Simulation summary

Ta segregated at the Σ9 (114)[1-10] symmetric tilt grain boundary in bcc W (Γ = 1/0.85 atoms/nm²) was studied in r2SCAN (remark: not checked against measurements), where its solute energy at the most stable free-surface site on either side of the fracture, relative to substitutional solution in bulk W (negative = segregates) equals -0.26 eV. zinc and tin co-doped GaN, hexagonal BN-like polymorph with planarity enforced, 4.17% and 4.17% of cation sites respectively (zero external stress, random alloy modelled by one Ga44Zn2Sn2N48 SQS) was studied in HSE06 on r2SCAN+rVV10 geometries (remark: this method missed its lab check), where its theoretical VBM–CBM gap (counting any defect levels) equals 2.49 eV. A random distribution of La on the Al sublattice of Al2La (Fd-3m, no. 227) (concentration 9% on the aluminum sublattice, 5.9 per 100 sites overall) was studied in r2SCAN on PBEsol geometries (remark: from only two cells), where its approximate La share of the projected DOS at the Fermi level equals 83 % and its approximate Al share of the projected DOS at the Fermi level equals 17 %. Within r2SCAN+rVV10, the reaction 1/2 F2(g) → F(surface) on initially bare 4H-SiC(11-20), after adsorbing 14.9 F per nm² (1.07 nm² cell) (remark: this method missed its lab check on metals; a rebuilt layer, which a real surface needn't reach) is found to have a mean energy change of the reaction on going from zero to this coverage of -4.47 eV and a mean ΔE_rxn from 11.2 nm⁻² up to this coverage of -4.06 eV. Within r2SCAN, a Ga atom (bonded to 5 O; 3.26 Å from the defect) at an O vacancy with one H 6.8 Å away (charge +1; as H on metal; the missing O was bonded to 2 In, 1 Ga and 1 Zn; the metals nearest to the vacant site are Zn at 1.9 Å, In at 1.9 Å, Ga at 2.3 Å, In at 2.5 Å and In at 3.4 Å) in amorphous In-Ga-Zn oxide (In:Ga:Zn = 3:2:1) (remark: such values missed their lab check; a learned potential made the glass; includes a lasting rearrangement of the glass) is found to have a C_Q (e²qQ/h) of ⁷¹Ga of 9.6 MHz and an EFG asymmetry parameter η of 0.45. Within rev-vdW-DF2, O3 adsorbed on Rh(111) already carrying 3.0 PF3 adsorbates per square nanometre (surface cell area 1.01 nm²) (remark: an adsorbed state may be short-lived; only a state on top of the layer, and a chemisorbed one may have been missed; it may split as it lands) is found to have a d(O–O) in the adsorbate of 1.28 Å. bare GaAs(110) following oxygen adsorption, 2.2 × 10¹⁴ cm⁻² O added (1.35 nm² surface cell) was studied in RPBE//r2SCAN+rVV10 (remark: a rebuilt layer, which a real surface needn't reach; r2SCAN+rVV10 missed its lab check on level shifts), where its vacuum level shift relative to the unmodified surface, referenced to the electrostatic potential deep in the slab equals -0.12 eV. solute V at the Mo(110)/bcc-Ta(110) CSL heterointerface (0.63 nm² of interface per solute atom, supercell with 9:8 surface cells, rotation angle 19.5°, in-plane strains in Ta of 1.1% and 1.1%) was studied in PBEsol (remark: the same calculation in r2SCAN missed its lab check; an idealized interface, with no sites tried inside the Ta; an atom of the conductor has entered the other material), where its Δ(2γ_int) per solute atom in the Rice-Wang model, solute on the Mo fracture surface (negative = embrittling) equals -0.05 eV. Within r2SCAN, substitutional germanium on an zirconium site in a-Ni50Zr50 (averaged over the different sites) (remark: a learned potential made the glass) is found to have a QTAIM charge of Ge of -0.70 e, a Bader region volume of the Ge atom of 19.4 Å^3, a magnetic moment on Ge of 0 μB and a shortest Ge–X distance (X = any atom) of 2.46 Å. a Si dangling bond back-bonded to three O atoms near the interface of SiO2 on Si0.5Ge0.5(001) strained to Si (3.6 Å into the amorphous SiO2 from interface 2, total charge 0, reaction: Si-H + H2O → Si-OH + H2) was studied in r2SCAN + harmonic transition-state theory (remark: one path at one site in one model; an end point may not be fully relaxed; only H's modes are counted; no tunnelling; not checked against measurements), where its forward kinetic isotope effect, kH/kD, at 125 °C equals 4.2 and its forward kinetic isotope effect, kH/kD, at 400 °C equals 2.6. Within r2SCAN + one-dimensional multiphonon theory with HSE06 coupling, Sc substituting for Zn (Sc_Zn) in zinc-blende ZnS (spin magnetic moments of 0 and 1 μB in charge states +1 and 0, respectively) (remark: other routes probably dominate; such values missed their lab check badly, and real capture can be far faster) is found to have a direct multiphonon electron capture cross-section at 300 K, charge state +1 of 2.9e-20 cm². Within B2GP-PLYP-D3(BJ)//ωB97X-D3(BJ), the gas-phase dissociative ionization e⁻ + NbF5(NHMe2) → NbF5⁺ + HNMe2 + 2 e⁻ (remark: not checked against measurements) is found to have a thermochemical threshold Eth(0 K) of 14.68 eV. An ordered monolayer of the carboxylic acid C3H6O2 (R-COOH → RCOO* + ½ H2, R = ethyl) on bare Au(111) was studied in rev-vdW-DF2 (remark: not checked against measurements; without the herringbone reconstruction; a small difference, which magnifies errors), where its energy change per molecule added on taking the packing density from 3.92 to 4.58 per nm² (negative if energy is released) equals -0.3 eV and its energy change per molecule added on taking the packing density from 4.58 to 5.49 per nm² (negative if energy is released) equals 0.1 eV. Within RPBE, Cu diffusion along the coincidence interface of Rh(111) with O-terminated α-quartz SiO2(0001) (matched at 13:4 surface cells, rotated by 13.9°, SiO2 strained by -1.5% and -1.5%) (remark: the same calculation in r2SCAN missed its lab check; an idealized interface) is found to have a vacancy-mediated migration barrier of substitutional Cu on Rh sites along [-101], as an Cu–vacancy pair of 1.96 eV, a vacancy-mediated migration barrier of substitutional Cu on Rh sites along [1-21], as an Cu–vacancy pair of 1.96 eV, a Cu interstitial/interstitialcy migration energy, [-101] direction of 1.00 eV and a Cu interstitial/interstitialcy migration energy, [1-21] direction of 1.00 eV. Within PBEsol on rescaled r2SCAN geometries, chlorine trapped by the molybdenum vacancy in trimolybdenum silicide (Mo3Si) (Pm-3n, no. 223) (Cl adjacent to 6 Mo and 3 Si) (remark: not checked against measurements) is found to have a ZPE-uncorrected E_bind(Cl_i–vacancy) with attraction taken as positive of 5.91 eV and an energy released when the vacancy captures an interstitial Cl atom (positive if exothermic, with r²SCAN zero-point correction) of 5.94 eV. A Cl atom (in C10H10ClHf; bonded to Hf; accepting an H bond from O) of reacted HfCp2Cl2 (split into C10H10ClHf (on O) and Cl (on Zr)) on hydroxylated monoclinic ZrO2 (-111) facet with 4.5 μ-OH groups per nm² (0.75 nm⁻² coverage) was studied in HSE06 ΔSCF on r2SCAN+rVV10 geometries (remark: its lab check passed, but had no case like this; other products may be lower), where its Cl 2p3/2 core-level binding energy (CLBE, from the surface's pre-adsorption vacuum level, aligned to one measured peak) equals 203.73 eV.